hexagonal ScMgB4 (scandium magnesium boride) in P6/mmm; DFT-r2SCAN; density: 3.17 g/cm³; energy above competing phases: 8 meV/atom; cohesive energy: 5.62 eV/atom; states at Fermi level: 0.18 per eV per atom